Task: estimate the r2SCAN result for SnMn4Sb3 (P-6m2).
Answer: computed E_gap 0.00 eV